Simulation summary

scandium germanide (Sc5Ge2) in No. 2 was studied in r2SCAN meta-GGA, where its E_f equals -0.65 eV atom⁻¹.

Within r2SCAN meta-GGA, manganese gallium selenide (Mn5GaSe8) in No. 216 is found to have a net spin moment of 0.86 μB/atom.